Calculated properties

## 2H-WSe2 (P63/mmc), O on Se's site next to a vacancy of W, 2H polytype, at the measured lattice, charge -1, Cs symmetry, atom: the defect's O, with 2 W as neighbours
r2SCAN meta-GGA results
remark: the ground state's spin is unsure
W–O–W valence angle: 99 deg